First-principles data

DD-PBE0 on HSE06 geometries run on wurtzite AlN (P63mc), Ca on Al's site next to Zr on Al's site, charge +1, spin 1/2, about C1 symmetry, nucleus: N with 4 Al at 1.85 to 1.91 Å, 2.78 Å from the atom with the most spin finished: ¹⁴N isotropic hyperfine coupling constant = 3.34 MHz, ¹⁴N anisotropic hyperfine constant b (A∥ = a + 2b) = 3.09 MHz, ¹⁴N quadrupole coupling constant e²qQ/h = 0.10 MHz, atomic spin population (Voronoi partitioning) = 0.053 electrons